Within HSE06-D3(BJ)//r2SCAN+rVV10, the etch step (*Ge)(*GeH)(*Si)Si(OH) + HF(g) → (*Ge)(*GeH)(*Si)SiF + H2O(g) (HF replacing OH) on Si0.5Ge0.5(100) with coadsorbed OH (on every dimer Si) and H (on every dimer Ge) in an alternating-side pattern along the row (at the Si that starts bonded to O at 1.66, Si at 2.36, Ge at 2.40 and Ge at 2.47 Å, whose 1.66 Å bond breaks, 1.22 nm² cell) (remark: r2SCAN+rVV10 missed its lab check on barriers; one random arrangement of the alloy) is found to have an activation energy Ea with respect to the adsorbed reactant state of 1.20 eV, a ΔE‡ measured from the separated reactants of 0.56 eV and a reverse barrier from the adsorbed products of 1.20 eV.
Within transition-state theory on HSE06-D3(BJ)//r2SCAN+rVV10, the reaction GaCH3(g) + NH2* → NH(GaH(CH3))* (insertion in a surface bond) at a surface Ga atom on GaN(0001) surface with spectator H adatoms away from the reaction site (H on three top atoms in four, a neighbouring Ga bears H, 1.05 nm² cell) (remark: not checked against measurements; a higher saddle may lie on the way; the surface rearranged as it relaxed) is found to have a log10 of the reaction rate per free site in s⁻¹ from the gas at 1 Torr and 1100 °C of 3.4, a log k (base 10, s⁻¹) referenced to the adsorbed state, T = 700 °C of -0.1, a log k (base 10, s⁻¹) referenced to the adsorbed state, T = 900 °C of 2.1 and a log k (base 10, s⁻¹) referenced to the adsorbed state, T = 1100 °C of 3.7.